Computed values

Formula, Symmetry, Method, Remark, Result
Ba2CaMg3, "P4/mmm, no. 123", r2SCAN, -, interband ε2 (3 eV) 5.5; interband ε2 (5 eV) 2.3
Ba2SrRuO6, "I4/m, no. 87", r2SCAN, -, site moments (Ru) 1.07 μB
TlCoHfS3, "P2_1/m, no. 11", r2SCAN, -, magnetic moment 0.00 μB/atom
Sr3Rh2, "Cmmm, no. 65", r2SCAN, -, shear modulus 17.3 GPa; Young's modulus 44.4 GPa; Poisson ratio 0.28; density 4.80 g/cm³; hydrostatic bulk modulus 32.0 GPa; universal anisotropy index 0.75
Ba6Sn7S20, C2/c, r2SCAN+rVV10, -, formation energy -1.28 eV/atom
Sr2Ca2Bi2O, "I4/mmm, no. 139", r2SCAN+rVV10, -, quadrupole coupling size (Ca) 3.96 MHz; highest NQR line (Ca) 0.847 MHz; field gradient Vzz (Bi) 2.08 ×10²¹ V/m²; field gradient's asymmetry (Bi) 0.00; quadrupole coupling size (Bi) 21.2 MHz; highest NQR line (Bi) 3.54 MHz
TiPd2In2, "Pmmn, no. 59", r2SCAN, -, permittivity at 633 nm (ε1) -0.55; permittivity at 633 nm (ε2) 21
Ba2CdSi2O7, "P-42_1m, no. 113", r2SCAN shifted to the HSE06 gap, -, refractive index at long wavelengths 1.69; electronic permittivity 2.86; refractive index at 589 nm 1.71; birefringence at long wavelengths 0.004; birefringence at 589 nm 0.006; Abbe number 54
Ag3Au2In2, "C2/m, no. 12", r2SCAN, -, resistivity times mean free path along worst axis 12.4 ×10⁻¹⁶ Ω m²
HfTi3Sn2C2, P3m1, r2SCAN, "metallic, and in good metals electrons carry most of the heat", bulk over shear modulus 1.49; longitudinal sound speed 5.92 km/s; transverse sound speed 3.52 km/s; mean sound speed 3.90 km/s; Debye temperature 466 K; minimum lattice thermal conductivity 1.2 W/(m K)
Pd14AuAl, "Amm2, no. 38", r2SCAN, -, formation energy -0.15 eV/atom
NiRhSn4, "I4/mcm, no. 140", r2SCAN, -, unscreened plasma energy of free electrons 4.30 eV; least unscreened plasma energy over polarisations 3.98 eV; lowest plasmon 14.82 eV; sunlight absorbed by an opaque piece 41 %; daylight through a 10 nm film 21 %; width of hyperbolic range 0.00 eV
AgMgSnSe4, "Imma, no. 74", r2SCAN+rVV10, -, mean interband ε2 from 800 to 2500 nm 10
Ti2AlB6, "P6/mmm, no. 191", r2SCAN, -, mean Bader basin volume (Ti) 8.4 Å³; mean Bader basin volume (Al) 4.1 Å³; mean Bader basin volume (B) 9.3 Å³
Zr3TaC4, Cmmm, r2SCAN, -, mean Bader charge (Zr) 1.99 e; mean Bader charge (Ta) 2.05 e; mean Bader charge (C) -2.01 e
ScTaSn, P4/nmm, r2SCAN, -, plasma frequency 3.21 eV; rms Fermi velocity 3.70 ×10⁵ m/s; resistivity times mean free path 19.3 ×10⁻¹⁶ Ω m²; lowest plasma frequency 2.27 eV; highest plasma frequency 3.59 eV; resistivity times mean free path along best axis 16.2 ×10⁻¹⁶ Ω m²